crystal; system; method; remark; minimum Hf-Mo distance between adsorbate Hf and surface Mo [Å]
HfI₄ on clean Mo(110); molecular adsorption, coverage 0.89 nm⁻²; vdW-DF2; partly dissociated, with a bond stretched by over 18%; 2.81